DFT results

DFT-PBE run on MgZnO2 (space group P3m1), neutral Zn vacancy (site 2 of 3), 36-atom cell finished: average displacement of first-nearest-neighbor atoms away from the defect site = 0.265 angstrom, displacement d_max of the most displaced host atom = 0.327 angstrom
DFT-PBEsol run on Cr2F3Cl3, substitutional Co impurity at the Cr site in a sheet, doped with 25% cobalt (remark: doubtful: the moment doesn't fit the electron count, so bands are partly filled on this k-mesh) finished: total spin moment m_s of the cell = 11.91 μ_B, maximum local spin moment = 2.693 μ_B
DFT-PBE run on ordered Ga0.5Al0.5As(010) surface (space group Cm, no. 8), 10.1 Å slab finished: valence band maximum below the vacuum level = 5.11 eV
DFT-PBE run on Cu2LaSi2(100) surface (space group I4/mmm, no. 139), 8.3 Å slab finished: mean nearest-neighbour distance = 2.529 angstrom, geometric slab thickness excluding atomic radii = 6.382 angstrom, minimum nearest-neighbour distance = 2.359 angstrom
DFT-PBEsol run on AuRbSe (space group Cmcm, no. 63), neutral missing Rb atom, +1.5% biaxial (001) strain, 24-atom supercell, elemental reference states finished: formation energy = 2.75 eV
DFT-PBEsol run on alpha-Ti(10-10) surface (space group P6_3/mmc, no. 194), 12.7 Å slab finished: density of states within about 0.2 eV of the Fermi energy = 1.587 states/eV per atom
DFT-PBEsol run on HfZrO4, (001) film, about 7 Å thick ({100} on the underlying tetragonal axes) finished: calculated minimum direct band gap = 3.651 eV
DFT-PBE run on B20 CoSi (space group P2_13, no. 198), neutral Co antisite on the Si site, supercell size: 32 atoms (remark: doubtful: the result may have an error that comes from the set-up or the analysis) finished: average displacement of first-nearest-neighbor atoms away from the defect site = 0.002 angstrom